Simulation summary

DD-PBE0 on HSE06 geometries gives a F substitutional on N neighboring a missing Ga atom in hexagonal GaN (charge +1, spin 1, about Cs symmetry, nucleus: Ga with 4 N at 1.93 to 1.94 Å, 1.93 Å from the atom with the most spin, mean of 2 alike) (remark: the ground state is unsure) a quadrupole coupling eQVzz/h of ⁶⁹Ga of 6.53 MHz and a net spin on the atom (in its Voronoi cell) of 0.000 electrons.
HSE06 gives a N substitutional on O neighboring a missing Ga atom in beta-Ga$_2$O$_3$ (charge -1, spin 1/2, on the Ga site with 4 O at a mean 1.84 Å and the O site with 3 Ga at a mean 1.87 Å, about C1 symmetry, nucleus: Ga with 6 O at 1.93 to 2.05 Å, 2.9 Å from the atom with the most spin) (remark: this charge is never the stable one) a quadrupole coupling eQVzz/h of ⁶⁹Ga of -7.24 MHz, a field-gradient asymmetry η of 0.65, a net spin on the atom (in its Voronoi cell) of 0.004 electrons, a net s spin on the atom (in its PAW sphere) of 0.001 electrons, a net p spin on the atom (in its PAW sphere) of 0.001 electrons and a net d spin on the atom (in its PAW sphere) of 0.002 electrons.
r2SCAN on HSE06 geometries gives a Li substitutional on Zn neighboring a Si substitutional on Ga in InGaZnO$_4$ (P2/m, monoclinic) (Ga and Zn ordered in rows, charge +1, spin 1/2, about C1 symmetry, nucleus: Ga with 5 O at 1.87 to 2.08 Å, 1.92 Å from the atom with the most spin) a quadrupole coupling eQVzz/h of ⁶⁹Ga of 11.0 MHz and a net spin on the atom (in its Voronoi cell) of -0.011 electrons.
DD-PBE0 on HSE06 geometries predicts that a B substitutional on Si neighboring a Ga substitutional on Si in low quartz (SiO$_2$) (charge -1, spin 1/2, about C1 symmetry, nucleus: Ga with 4 O at 1.78 to 1.91 Å, part of the defect, 1.91 Å from the atom with the most spin) has a quadrupole coupling eQVzz/h of ⁶⁹Ga of 31.7 MHz and a net spin on the atom (in its Voronoi cell) of -0.005 electrons.